Simulation summary

compound	symmetry	system	functional	remark	result
Te4O9	R-3	Cu substituting for Te (6-fold site), 1 in 8	r2SCAN+rVV10	doubtful: the moment doesn't fit the electron count, so bands are partly filled on this k-mesh	total spin magnetic moment of the cell 0.556 μB; largest on-site spin moment 0.048 μB
monoclinic As5B6Sb	Pm, no. 6	Va_As^{0} (site 4 of 5), 48-site supercell	DFT (PBEsol)	-	total spin magnetic moment of the cell 1 μB; largest on-site spin moment 0.157 μB
monoclinic Ge3O8Sn	C2, no. 5	B_Ge (site 2 of 2), substituted fraction x = 1/6	DFT (PBEsol)	-	total spin magnetic moment of the cell 1 μB; largest on-site spin moment 0.234 μB
monoclinic PdPtS4	P21/c, no. 14	I_S (next to 2 Pd and 1 S), dopant: I, 6.25%	AK13	-	total spin magnetic moment of the cell 1 μB; largest on-site spin moment 0.425 μB
Fe2Co2PtNi3	Pmm2	neutral O interstitial, 32-atom cell	HSE06 hybrid DFT	-	total spin magnetic moment of the cell 52.28 μB; largest on-site spin moment 3.484 μB
monoclinic strontium disulfide	C2/c, no. 15	Va_Sr^{0}, 24-site supercell	TASK	doubtful: the moment doesn't fit the electron count, so bands are partly filled on this k-mesh	total spin magnetic moment of the cell 1.673 μB; largest on-site spin moment 0.121 μB
M-carbon (C)	C2/m	neutral C vacancy (site 4 of 4), 32-atom cell	SCC-DFTB (tight binding)	-	total spin magnetic moment of the cell 2 μB; largest on-site spin moment 0.850 μB
rock-salt cadmium monosulfide	Fm-3m, no. 225	Cr_Cd, substituted fraction x = 1/27	BLYP	doubtful: the moment doesn't fit the electron count, so bands are partly filled on this k-mesh	total spin magnetic moment of the cell 3.25 μB; largest on-site spin moment 3.277 μB
wurtzite gallium monophosphide	-	Se_Ga, substituted fraction x = 1/24	DFT-LDA	-	total spin magnetic moment of the cell 0.992 μB; largest on-site spin moment 0.288 μB
trigonal HfSe6Sn2	P-3m1, no. 164	Va_Se^{0} (site 1 of 3), 36-site supercell	DFT (PBEsol)	-	total spin magnetic moment of the cell 0.000 μB; largest on-site spin moment 0.000 μB
orthorhombic Cl5RbSn2	Fmmm, no. 69	Au_Sn, substituted fraction x = 1/8	DFT (PBEsol)	doubtful	total spin magnetic moment of the cell 0.248 μB; largest on-site spin moment 0.047 μB
zircon-type ScVO4	I41/amd	Na substituting for V, 1 in 8	DFT (PBEsol)	-	total spin magnetic moment of the cell 4 μB; largest on-site spin moment 0.629 μB
beta-InSe	P63/mmc	Nb substituting for In, 1 in 16	r2SCAN+rVV10	-	total spin magnetic moment of the cell 2 μB; largest on-site spin moment 1.291 μB
orthorhombic CuMgO4V	Cmcm, no. 63	Zr_V, substituted fraction x = 1/4	N12	-	total spin magnetic moment of the cell 1 μB; largest on-site spin moment 0.222 μB
monoclinic tellurium(IV) oxide	C2/c, no. 15	vanadium substitutional on Te, substituted fraction x = 1/8	r2SCAN+rVV10	-	total spin magnetic moment of the cell 1 μB; largest on-site spin moment 0.799 μB
scandium orthoaluminate perovskite	-	C_O (site 1 of 2), dopant: C, 8.33%	PBEsol+SOC	-	total spin magnetic moment of the cell 1.999 μB; largest on-site spin moment 0.709 μB; max. abs. orbital moment on a single atom 0.001 μB
cubic CoRh7	Fm-3m, no. 225	Ag_Rh (next to 12 Rh), substituted fraction x = 1/28	HSE12s	not the ground state; doubtful	total spin magnetic moment of the cell 47.07 μB
tetragonal Ni2Pu2Sn	P4/mbm, no. 127	Co_Ni, dopant: Co, 12.5%	r2SCAN meta-GGA	not the ground state; doubtful: differences from other cells or methods may come from unequal k-meshes, smearings or other settings	total spin magnetic moment of the cell 39.36 μB
L12 Pd3V	-	Fe_V, substituted fraction x = 1/8	DFT-LDA	doubtful	total spin magnetic moment of the cell 12.23 μB
Mg2Cd2SeTe3	C2	As substituting for Te (site 2 of 3), 1 in 12	r2SCAN meta-GGA	-	total spin magnetic moment of the cell 1 μB; largest on-site spin moment 0.368 μB
cubic GeIrMnTi	F-43m, no. 216	Ge_Ir^{0}, 32-site supercell	r2SCAN meta-GGA	-	total spin magnetic moment of the cell 1 μB; largest on-site spin moment 0.295 μB
LiAcSbH	P3m1	neutral H vacancy, 32-atom cell	BLYP	-	total spin magnetic moment of the cell 0.907 μB; largest on-site spin moment 0.058 μB
RbAgO2	Pmmm	F substituting for O, 1 in 16	r2SCAN+D4	-	total spin magnetic moment of the cell 1 μB; largest on-site spin moment 0.193 μB
ilmenite-type zinc metatitanate	-	Sb_Zn, substituted fraction x = 1/8	r2SCAN meta-GGA	-	total spin magnetic moment of the cell 1 μB; largest on-site spin moment 0.119 μB
orthorhombic O4VZn2	Imma, no. 74	Li_Zn (4-fold site), substituted fraction x = 1/8	N12	-	total spin magnetic moment of the cell 3 μB; largest on-site spin moment 0.805 μB
monoclinic CoO6ReSr2	P21/c, no. 14	F_O (site 1 of 3), substituted fraction x = 1/24	DFT (PBEsol)	not the ground state	total spin magnetic moment of the cell 7 μB; largest on-site spin moment 2.227 μB
Sr4BiTe2Br	I4/mmm	neutral Br vacancy, 32-atom cell	r2SCAN meta-GGA	-	total spin magnetic moment of the cell 1 μB; largest on-site spin moment 0.031 μB
trigonal Al3As5Ga5P3	P3m1, no. 156	Si_Ga (site 1 of 5), substituted fraction x = 1/15	r2SCAN+D3(BJ)	doubtful	total spin magnetic moment of the cell 0.367 μB; largest on-site spin moment 0.054 μB
In4P2AsSb	P3m1	Ge substituting for In (next to 3 P and 1 Sb), 1 in 16	DFT-LDA	doubtful	total spin magnetic moment of the cell 0.434 μB; largest on-site spin moment 0.053 μB
HfZrPtS6	P3m1	N substituting for S (site 5 of 6), 1 in 24	rVV10	-	total spin magnetic moment of the cell 1 μB; largest on-site spin moment 0.639 μB
high-pressure delta-divanadium pentoxide	-	Pt_V, substituted fraction x = 1/8	r2SCAN+rVV10	-	total spin magnetic moment of the cell 1 μB; largest on-site spin moment 0.367 μB
tetragonal NiPd2	I4/mmm, no. 139	Va_Pd^{0}, 27-site supercell	r2SCAN+rVV10	-	total spin magnetic moment of the cell 14.56 μB